Simulation summary

formula & symmetry & method & lowest plasmon energy for the electric field along the most conductive direction or averaged over directions [eV] \\
\hline
Li$_{15}$Mg$_{9}$Pd$_{11}$AgSn$_{12}$ & P3m1, No. 156 & r²SCAN+rVV10, for the best-conducting or the mean polarisation & 2.16 \\
radium niobium oxide RaNbO$_{3}$ & Pm$\bar{3}$m, No. 221 & r²SCAN, for the best-conducting or the mean polarisation & 2.09 \\